Computed values

Q: What does r2SCAN+rVV10 give for Y12Ni6In (Im-3)?
A: The density is 5.60 g/cm³, the energy above competing phases is -6 meV/atom, the cohesive energy is 4.77 eV/atom and the states at Fermi level is 0.88 per eV per atom.

Task: estimate the r2SCAN meta-GGA result for Na2Ge3P3 (C2/m).
Answer: density 3.29 g/cm³, energy above competing phases -20 meV/atom and cohesive energy 3.32 eV/atom

Task: estimate the DD-r2SCANH with spin-orbit coupling result for ordered Cd0.25Zn0.75Se (I-42m).
Answer: excess of the least direct gap over the band gap by DD-r2SCANH 0.00 eV

Q: What does HSE06 hybrid DFT give for ZnHfN2 (Pna2_1)?
A: The theoretical least direct gap is 4.29 eV and the theoretical band gap with spin-orbit coupling is 3.67 eV.

Q: What does r2SCAN meta-GGA give for interstitial Al (Al_i) in Ni2Pt3 (P-1) (remark: with one Ni atom pushed out of its site, with the framework broken)?
A: The binding energy of one added Al atom is -0.38 eV.

Q: What does r2SCAN, against HSE06's band edges give for a Cu self-interstitial (Cu_i) in Cu2CdGeSeS3 (Cm)?
A: The defect's donor level, below the conduction-band bottom is 0.13 eV, the defect's acceptor level, above the valence-band top is 1.28 eV and the defect's deepest level, from the nearer band edge is 0.13 eV.

Task: estimate the r2SCAN meta-GGA result for CaLaAuSi3 (P6/mmm).
Answer: density 5.82 g/cm³, energy above competing phases 23 meV/atom, cohesive energy 4.69 eV/atom and states at Fermi level 0.38 per eV per atom

Q: What does the study of adsorption in HSE06+D4 (starting from r2SCAN's structures) give for a (001)-oriented BaZnB2O5 surface (C2)?
A: The adsorption energy of H by HSE06+D4 is 1.53 eV.

Task: estimate the r2SCAN+rVV10 result for Pb15VS48 (P1).
Answer: density 4.71 g/cm³, energy above competing phases 105 meV/atom and cohesive energy 3.37 eV/atom

Q: What does r2SCAN meta-GGA give for a (103)-oriented ZrTa2C3 surface (Immm)?
A: The surface energy is 1.72 J/m².

Task: estimate the r2SCAN meta-GGA result for a (001)-oriented ScTi2Co3 surface (P4/mmm).
Answer: work function 2.48 eV

Task: estimate the HSEsol result for Sc7NbMo12O48 (P1).
Answer: theoretical least direct gap 0.71 eV, density 3.16 g/cm³ and energy above competing phases 26 meV/atom